Calculations on the Cu7Al (1 1 0) surface (space group Fm-3m) (terminated by 4 Cu over Cu3Al and, on the other side, terminated by Cu3Al over 4 Cu) with r2SCAN yield an avg. surface energy γs of 1.79 J/m^2 and an average isotropic surface stress (positive = tensile) of 1.6 N/m.
Calculations on the (0001) surface of γ-InSe (space group R3m) (ending in Se over In) with r2SCAN+rVV10 yield an avg. surface energy γs of 0.13 J/m^2, a cleavage energy Ecl of 15.7 meV/Å^2 and an average isotropic surface stress (positive = tensile) of 0.1 N/m.
With r2SCAN+rVV10, we obtain for the Ag2GaAlTe4 (1 0 1) surface (space group I-4) (terminated by Te over Ga and, on the other side, terminated by Ag over Te, Ag, Te and Al) an avg. surface energy γs of 0.43 J/m^2 and an average isotropic surface stress (positive = tensile) of 0.2 N/m.
With r2SCAN, we obtain for the Mn5Si (0 1 0) surface (space group Cmmm) (terminated by Si over Mn and, on the other side, terminated by 2 Mn over 2 Mn and Mn) an avg. surface energy γs of 1.86 J/m^2 and an average isotropic surface stress (positive = tensile) of 1.1 N/m.
With r2SCAN, we obtain for the (100) surface of W10O29 (space group P2/m) (ending in WO2 over O and WO and, on the other side, ending in O over O and O) an avg. surface energy γs of 1.28 J/m^2 and an average isotropic surface stress (positive = tensile) of 0.9 N/m.
With r2SCAN, we obtain for the SrPt4Ag (1 1 0) surface (space group F-43m) (terminated by 2 Pt over SrPt2Ag and, on the other side, terminated by SrPt2Ag over 2 Pt) an avg. surface energy γs of 1.44 J/m^2 and an average isotropic surface stress (positive = tensile) of 1.6 N/m.
With r2SCAN, we obtain for the C15 HoIr2 (1 0 0) surface (terminated by Ho over 2 Ir and, on the other side, terminated by 2 Ir over Ho) an avg. surface energy γs of 2.26 J/m^2 and an average isotropic surface stress (positive = tensile) of 2.5 N/m.
Calculations on the HgCdTe2 (1 0 -1) surface (space group Cm) (terminated by HgCdTe2 over HgCdTe2) with r2SCAN+rVV10 yield an avg. surface energy γs of 0.27 J/m^2 and an average isotropic surface stress (positive = tensile) of 0.2 N/m.
With r2SCAN, we obtain for the NdRhSi2 (0 1 0) surface (space group Cmcm) (terminated by Rh over 2 Si and, on the other side, terminated by Nd over Si) an avg. surface energy γs of 1.67 J/m^2 and an average isotropic surface stress (positive = tensile) of -0.7 N/m.
Calculations on the SrCa2LaAu4 (0001) surface (space group R-3m) (terminated by Sr over Au and, on the other side, terminated by Au over Ca) with r2SCAN yield an avg. surface energy γs of 0.67 J/m^2 and an average isotropic surface stress (positive = tensile) of 1.1 N/m.
With r2SCAN, we obtain for the (100) surface of Y4Mg3Ru2 (space group P2/m) (ending in Mg over Y and, on the other side, ending in Y over Mg) an avg. surface energy γs of 0.78 J/m^2 and an average isotropic surface stress (positive = tensile) of 1.2 N/m.
Calculations on the Zr4Co2In4Sn (0 0 1) surface (space group P2/m) (terminated by Sn over ZrIn and, on the other side, terminated by ZrIn over In) with r2SCAN yield an avg. surface energy γs of 1.21 J/m^2 and an average isotropic surface stress (positive = tensile) of 1.4 N/m.